With r2SCAN+rVV10, we obtain for the reaction Zr-O + HBr → Zr-Br + H-O of one molecule with one Zr-O bond in glassy Zr2Al2O7 (at one 2.11 Å bond picked as typical, with the attacked Zr bonded to 7 O, and the leaving O to 1 Al and 2 Zr at angles of 107° and 115° to the bond, before the molecule comes) (remark: a learned potential made the glass) a Bader charge of the attacked Zr of 2.68 e and a Bader charge of the leaving O of -1.46 e.

Calculations on a shorted capacitor of polar (Pca21) Hf0.5Zr0.5O2 (001) between Ti-ended TiN(111) electrodes (8 cation planes thick, ordered alloy, rock-salt TiN strained to fit the film, abrupt single-domain model, polarization counted from cubic fluorite, with 1/2 O removed for each outermost cation at its top interface, polarized away from the top interface) with TASK on r2SCAN+rVV10 geometries (remark: not checked against measurements; the film became distorted at an interface) yield an out-of-plane electric field in the film (negative if it opposes the polarization) of -4.6 MV/cm.

Calculations on the aqueous Si(OH)F2-OSiH3 + HF reaction (Si–O cleavage, SiO2 cluster model) (associative pathway, 6 additional explicit waters, etchant concentration 1 mol/L) with ωB97M-V/SMD//B3LYP-D4 (remark: this method missed its lab check) yield a Gibbs energy of the reactant complex relative to the separated reactants (25 °C) of 19.8 kJ/mol, a Gibbs energy of the first transition state relative to the separated reactants (Si-F forms, 25 °C) of 29.0 kJ/mol, a Gibbs energy of the first intermediate relative to the separated reactants (adduct, 25 °C) of 0.2 kJ/mol, a Gibbs energy of the second intermediate relative to the separated reactants (adduct, 25 °C) of 28.1 kJ/mol, a Gibbs energy of the third transition state relative to the separated reactants (Si-O breaks, 25 °C) of 35.7 kJ/mol and a Gibbs energy of the product complex relative to the separated reactants (25 °C) of 16.9 kJ/mol.

Calculations on CH3 adsorbed on the Ru(0001) surface precovered with 2.9 × 10^14 CH2CHCH2/cm² (1.02 nm² of surface per periodic cell) with optB88-vdW//rev-vdW-DF2 (remark: the same calculation in rev-vdW-DF2 missed its lab check on clean surfaces) yield an adsorption energy (negative if bound) of -2.15 eV and a change in adsorption energy from the clean surface (positive if weaker) of 0.19 eV.

Calculations on the band of the skeletal bend at Si bonded to C, two N and O (mixed with the skeletal bend at N bonded to two C and Si; 2 modes per cell) at the reacting site after the step O-H* + SiMe2(NMe2)2 → O-SiMe(NMe2)2* + CH4 on amorphous SiO2 surface with 4.1 OH groups per nm² (cell covering 1.5 square nanometres) with r2SCAN+rVV10 (remark: such values missed their lab check in r2SCAN+rVV10; one small patch, and a learned potential made the glass; the product may have lower forms) yield a harmonic wavenumber of the band's lowest mode of 416 cm-1 and a harmonic wavenumber of the band's highest mode of 435 cm-1.

With DFT-PBEsol, we obtain for the band of the Sn-H stretch of SnH bonded to three Si (one mode per cell) at the reacting site after the step GeH4(g) → GeH3* + H* (at the two atoms of one dimer (bare Si and bare Sn)) on bare Si(001)-2×1 (cell covering 2.4 square nanometres) (remark: the product may have lower forms) a harmonic wavenumber of 1821 cm-1.

With DFT-HSE06, we obtain for a substitutional technetium impurity at the titanium site in rutile TiO2 (spin-polarized, total moment 2 μB at charge state +1 and 3 μB at charge state 0) (remark: depends on the cell's size; the host also self-traps holes; from an extrapolated curve; such barriers missed their lab check, and real ones can be far lower) a classical capture barrier from the configuration-coordinate curves (hole capture at charge 0) of 0.15 eV.

With DD-PBE0 on HSE06 geometries, we obtain for the complex formed by a substitutional tungsten impurity at the hafnium site and a substitutional magnesium impurity at the hafnium site in HfZrO4 (Pc, monoclinic) (polar orthorhombic phase, Hf and Zr in alternate (001) planes, charge -1, spin 1/2, about C1 symmetry, nucleus: O with 1 W at 1.92 Å and 2 Zr at 2.11 to 2.19 Å, 1.92 Å from the atom with the most spin) an isotropic ¹⁷O hyperfine coupling a of 2.64 MHz, an axial ¹⁷O hyperfine coupling b (A∥ = a + 2b) of -4.27 MHz and a net spin on the atom (in its Voronoi cell) of 0.021 electrons.

With ωB97M-V/C-PCM//B3LYP-D4, we obtain for the aqueous cleavage of the Ge-Si bond of Ge(OH)-Si at a corner of a ten-atom cage cut from silicon and capped with H, as on a (111) face, with Si elsewhere (a cluster model of SiGe) by HF (3 more waters included explicitly, 1 mol dm⁻³ etchant, proceeds directly with no adduct) (remark: this method missed its lab check; the change with temperature is unreliable; ωB97M-V's barriers for Ge and SiGe are far above those from measured etch rates) a log10 of the Eyring rate per bond in s⁻¹ (80 °C, 1 mol/L of etchant) of -12.3.

With B3LYP-D4/C-PCM, we obtain for the second transition state in the aqueous cleavage of the Si-Si bond of Si(OH)2-Si on an edge of a ten-atom cage cut from silicon and capped with H, as on a (100) face (a cluster model of silicon) by acid hydrolysis with H3O⁺ (3 further explicit waters, etchant at 1 mol/L, direct path with no adduct; at this point: 2 H transfers) a Si-Si distance (bond to the leaving group) of 4.050 Å and a magnitude of the imaginary frequency of 704 cm-1.

Calculations on a t-ZrO2 (101) slab in vacuum (P42/nmc, 6 cation layers) (indexed on a 3.6 × 3.6 × 5.2 Å cell, with 2 H2O taken up on each face, doped with 1 Al for Zr and 1 interstitial H per 45 Å² cell, dopants in the middle layers) with r2SCAN+rVV10 (remark: not checked against measurements; the doped film is only metastable; sensitive to the arrangement of H) yield a magnitude of the change on doping in the vacuum-level step of 0.11 eV.

Calculations on the TaH2I3···SiH3I product complex formed by gas-phase ligand exchange between TaHI4 and SiH4 (multiplicity = 1) with ωB97X-D3(BJ) yield a Ta-I distance (bond that the reaction breaks) of 2.92 Å, a Ta-I Mayer bond order (bond that the reaction breaks) of 0.48, a Si-H distance (bond that the reaction breaks) of 2.63 Å, a Si-H Mayer bond order (bond that the reaction breaks) of 0.03, a Ta-H distance (bond that the reaction forms) of 1.74 Å and a Ta-H Mayer bond order (bond that the reaction forms) of 0.91.

With r2SCAN+rVV10, we obtain for an O atom (bonded to H and C, and to Zr of the surface; donating an H bond to O) of intact adsorbed EtCOOH on bare monoclinic ZrO2(-111) (coverage 0.75 per nm²) (remark: at best metastable, as a reacted form is lower; a bond of the surface opens) a bond length O-H of 0.99 Å, a bond length O-C of 1.50 Å, a bond length O-Zr (to the surface) of 2.24 Å, a hydrogen-bond length from H to its acceptor (donated to O) of 1.88 Å and a height above the adsorbate-free surface's top heavy atom of 0.7 Å.

Calculations on a Zn atom (bonded to 4 O; 3.15 Å from the defect) at an O vacancy (charge 0; the missing O was bonded to 4 Zn; nearest metals Zn at 1.6 Å, Zn at 1.8 Å, Zn at 1.8 Å, Zn at 2.9 Å and Zn at 3.1 Å) in amorphous In-Ga-Zn oxide (In:Ga:Zn = 1:3:6) with DFT-r2SCAN (remark: such values missed their lab check; a learned potential made the glass) yield a quadrupole coupling C_Q of ⁶⁷Zn of 18.3 MHz and a field-gradient asymmetry η of 0.23.

With optB88-vdW//rev-vdW-DF2, we obtain for CO2* on Al/Cu-terminated η2-CuAl(001), Miller indices in the b < c < a setting (remark: the same calculation in rev-vdW-DF2 missed its lab check on binding energies) a harmonic free energy of adsorption at 10 Pa (200 °C) of -0.52 eV, a harmonic free energy of adsorption at 10 Pa (300 °C) of -0.26 eV and a harmonic free energy of adsorption at 10 Pa (400 °C) of -0.01 eV.

Calculations on the reaction O-H* + WF6 → O-WF5* + HF (first ligand exchange) on chlorinated α-Al2O3(0001) bearing 5.1 nm⁻² terminal Cl and 5.1 nm⁻² bridging OH (calculated in a cell of 1.37 square nanometers) with RPBE//r2SCAN+rVV10 (remark: not checked against measurements; other bonds change too) yield a reaction energy (from the separated reactants to the separated products) of 2.66 eV, a reaction energy (from the separated reactants to the adsorbed products, before desorption) of 2.67 eV and a desorption energy of the gaseous product of -0.01 eV.

Calculations on a surface Ga atom (bonded to 3 N, and to O of the adsorbate; level with the adsorbate-free surface's top heavy atom) beside intact adsorbed iPrOH on bare GaN(10-10) (coverage 1.01 per nm²) with r2SCAN+rVV10 (remark: at best metastable, as a reacted form is lower) yield a shortest bond length Ga-N of 1.85 Å, a longest bond length Ga-N of 1.95 Å and a bond length Ga-O (to the adsorbate) of 1.99 Å.

With rev-vdW-DF2//r2SCAN+rVV10, we obtain for the reaction H2(g) → H* + H* (dissociative adsorption) at the two atoms of one dimer (bare As and bare As) on clean InAs(001) with the β2(2×4) reconstruction (at a top dimer, A_cell = 2.96 nm²) (remark: r2SCAN+rVV10 missed its lab check on barriers) an activation barrier (from the adsorbed state) of 2.16 eV, a transition-state energy (relative to the separated reactants) of 2.08 eV, a reverse barrier of 1.29 eV and an overall barrier (largest rise from any state to a later one) of 2.16 eV.

Calculations on Bi segregated to the coincidence interface between Cu(001) and TiN(001) (one impurity atom per 0.83 nm², near-coincidence match of 13:9 surface cells, in-plane rotation 33.7°, misfit accommodated by straining TiN 1.5% and 1.5%) with RPBE (remark: not checked against measurements; an idealized interface, with no sites tried inside the TiN) yield a segregation energy from a substitutional site in bulk Cu (negative if bound) (most stable site) of -1.26 eV.

Calculations on the complex formed by the hydrogen interstitial and a monovacancy in C (Fd-3m, cubic) (spin-polarized, total moment 0 μB at charge state +1 and 1 μB at charge state 0) with DD-r2SCAN + one-dimensional multiphonon theory with HSE06 coupling (remark: may be a broken-symmetry spin state; other routes probably dominate; such values missed their lab check badly, and real capture can be far faster) yield a direct multiphonon capture cross-section at 300 K (hole capture at charge 0) of 2.2e-16 cm².

Calculations on the complex formed by a substitutional zirconium impurity at the hafnium site and a substitutional silicon impurity at the hafnium site in monoclinic HfO2 (charge +1, spin 1/2, about C1 symmetry, nucleus: Zr with 7 O at 2.01 to 2.52 Å, part of the defect, 4.1 Å from the atom with the most spin) with DFT-HSE06 yield a quadrupole coupling eQVzz/h of ⁹¹Zr of -64.7 MHz, a field-gradient asymmetry η of 0.29, a net spin on the atom (in its Voronoi cell) of 0.000 electrons and a net d spin on the atom (in its PAW sphere) of -0.001 electrons.

With B3LYP-D4/C-PCM, we obtain for the transition state in the aqueous oxidation of the Si-H bond of Si(OSiH3)3-H (a cluster model of silicon's native oxide) by Cl2 (3 further explicit waters, etchant at 1 mol/L, one-step oxidation; at this point: Si-O forms, H-Cl forms, Si-H breaks, Cl-Cl breaks and H transfer) a Si-H distance (bond to the leaving group) of 1.474 Å, a magnitude of the imaginary frequency of 46 cm-1, a Si-O distance (forming bond) of 2.054 Å and an angle between the forming bond and the bond to the leaving group of 80 degrees.

With rev-vdW-DF2, we obtain for the band of the Ga-O stretch of O bonded to Al, Ga and In (mixed with the Al-O stretch of O bonded to Al, Ga and In; skeletal bend at In bonded to five O; one mode per cell) at the reacting site before the step O-H* + O-AlMe2* → (O)2AlMe* + CH4 (earlier: AlMe3 monomer binds at O-H and loses Me as CH4) on amorphous InGaZnO4 with 6.9 OH per nm² (1.2 nm² cell) (remark: one small patch, and a learned potential made the glass) a mean length of the stretching bonds of 1.828 Å.

With DFT-r2SCAN, we obtain for the bound B–vacancy pair, with the vacancy on the Al site, in Ni2Al3 (P-3m1, trigonal) (symmetry-distinct Al site of lowest energy, 6 B–Ni and 6 B–Al contacts) a vibrational energy ħω of B in the fixed host (lowest of three modes) of 22 meV, a vibrational energy ħω of B in the fixed host (middle of three modes) of 35 meV and a vibrational energy ħω of B in the fixed host (highest of three modes) of 35 meV.